Simulation summary

compound & symmetry & system & functional & remark & result \\
\hline
Hf4BNS2 & P-3m1 & - & DFT (r2SCAN) & doubtful & electronic DOS in a window of about ±0.2 eV centered on the Fermi energy 0.115 states/eV per atom \\
intermetallic MoCo9 & P-6m2, No. 187 & +1.6% biaxial strain parallel to (0001) & revPBE & - & electronic DOS in a window of about ±0.2 eV centered on the Fermi energy 0.943 states/eV per atom; spin polarization ratio near the Fermi energy -48.08 %; largest local magnetic moment (spin contribution) 1.652 Bohr magnetons \\
rock-salt AlAs & - & - & LAK & - & electronic DOS in a window of about ±0.2 eV centered on the Fermi energy 0.356 states/eV per atom; average Fermi velocity 7.337 10⁵ m/s; E − EZB 512.9 meV per atom \\
intermetallic WMo2 & I4/mmm, No. 139 & - & PW91 & - & electronic DOS in a window of about ±0.2 eV centered on the Fermi energy 0.565 states/eV per atom; average Fermi velocity 7.169 10⁵ m/s \\
rock-salt ScSe & - & - & DFT (r2SCAN) & - & electronic DOS in a window of about ±0.2 eV centered on the Fermi energy 0.606 states/eV per atom; average Fermi velocity 6.619 10⁵ m/s \\
Mg4As2Se & P4/mmm & - & SCAN & - & electronic DOS in a window of about ±0.2 eV centered on the Fermi energy 0.397 states/eV per atom \\
CuGa2SiN4 & P-6m2, No. 187 & - & DFT-PBEsol & - & electronic DOS in a window of about ±0.2 eV centered on the Fermi energy 0.178 states/eV per atom \\
HfWC2 (hafnium tungsten carbide) & P4/mmm, No. 123 & - & DFT (r2SCAN) & - & electronic DOS in a window of about ±0.2 eV centered on the Fermi energy 0.340 states/eV per atom; average Fermi velocity 7.996 10⁵ m/s \\
ordered Hf0.75Zr0.25N & C2/m, No. 12 & - & DFT (LDA) & - & electronic DOS in a window of about ±0.2 eV centered on the Fermi energy 0.292 states/eV per atom \\
SnSi2CGe2 & P3m1, No. 156 & - & r²SCAN+rVV10 & - & electronic DOS in a window of about ±0.2 eV centered on the Fermi energy 0.253 states/eV per atom \\
intermetallic Fe2CoCu & P2/m, No. 10 & - & DFT (LDA) & - & electronic DOS in a window of about ±0.2 eV centered on the Fermi energy 0.819 states/eV per atom; average Fermi velocity 3.061 10⁵ m/s; spin polarization ratio near the Fermi energy -52.46 %; largest local magnetic moment (spin contribution) 2.520 Bohr magnetons \\
intermetallic Fe3Pd & P-6m2, No. 187 & - & revPBE & - & electronic DOS in a window of about ±0.2 eV centered on the Fermi energy 1.229 states/eV per atom; average Fermi velocity 2.140 10⁵ m/s; spin polarization ratio near the Fermi energy -62.95 %; largest local magnetic moment (spin contribution) 2.607 Bohr magnetons \\